RuAl(110) (clean surface), surface Ru atom (bonded to H, 6 Al and 4 Ru, and to C of the adsorbate; 0.1 Å above the adsorbate-free surface's top heavy atom) beside intact adsorbed pyridine, coverage 1.00 × 10¹⁴ cm⁻² | r2SCAN ΔSCF on r2SCAN+rVV10 geometries (remark: its lab check passed, but had no case like this) | core-level Ru 3d5/2 binding-energy shift (relative to the substrate's own line): 0.11 eV | initial-state part of the Ru 3d5/2 shift (relative to the substrate's own line): 0.16 eV | final-state (screening) part of the Ru 3d5/2 shift (relative to the substrate's own line): -0.05 eV